compound & system & functional & result \\
\hline
gaseous InCl2(NC4H8) & name: dichloro(pyrrolidino)indium & ωB97M-V//ωB97X-D3(BJ) & In 5s character of the excess-electron orbital in the relaxed anion 34 %; In 5p character of the excess-electron orbital in the relaxed anion 22 %; Cl 3p character of the excess-electron orbital in the relaxed anion 17 %; N 2p character of the excess-electron orbital in the relaxed anion 16 %; proportion of the added electron's orbital lying outside the occupied shells of the free atoms at the optimized anion geometry 6 %; √⟨r²⟩ of the excess-electron orbital at the anion's equilibrium structure 2.2 angstrom \\
gaseous InMeF2 & name: difluoro(methyl)indium & ωB97M-V//ωB97X-D3(BJ) & In 5s character of the excess-electron orbital in the relaxed anion 35 %; In 5p character of the excess-electron orbital in the relaxed anion 30 %; C 2p character of the excess-electron orbital in the relaxed anion 12 %; F 2p character of the excess-electron orbital in the relaxed anion 9 %; proportion of the added electron's orbital lying outside the occupied shells of the free atoms at the optimized anion geometry 9 %; √⟨r²⟩ of the excess-electron orbital at the anion's equilibrium structure 2.0 angstrom \\
gaseous InCl2(NEtMe) & name: dichloro(ethylmethylamido)indium & ωB97M-V//ωB97X-D3(BJ) & In 5s character of the excess-electron orbital in the relaxed anion 34 %; In 5p character of the excess-electron orbital in the relaxed anion 23 %; Cl 3p character of the excess-electron orbital in the relaxed anion 16 %; N 2p character of the excess-electron orbital in the relaxed anion 15 %; proportion of the added electron's orbital lying outside the occupied shells of the free atoms at the optimized anion geometry 7 %; √⟨r²⟩ of the excess-electron orbital at the anion's equilibrium structure 2.2 angstrom \\
gaseous InCl(OtBu) & name: (tert-butoxo)chloroindium & ωB97M-V//ωB97X-D3(BJ) & In 5s character of the excess-electron orbital in the relaxed anion 46 %; In 5p character of the excess-electron orbital in the relaxed anion 18 %; Cl 3p character of the excess-electron orbital in the relaxed anion 16 %; O 2p character of the excess-electron orbital in the relaxed anion 12 %; √⟨r²⟩ of the excess-electron orbital at the anion's equilibrium structure 2.2 angstrom \\